DFT results

- TiNb4 (R-3m): HSE06 hybrid DFT calculated energy gap 0.00 eV
- Si₃CGe₂ (I-4m2), ε_[110] = -1.2%, uniaxial: DFT (PBEsol) average volume per atom 16.9 Å^3/atom
- K₂AgRhH₆ (P-3m1), constrained to the Rb₂AgRhH₆ lattice: HISS calculated energy gap 3.66 eV
- CuCN (R3m), constrained to the AgCN lattice: r²SCAN+D3(BJ) (remark: doubtful: it relaxed to a cell whose proportions differ from the given one's by over 8%; without LO-TO splitting) highest Γ-point phonon frequency 2059 cm-1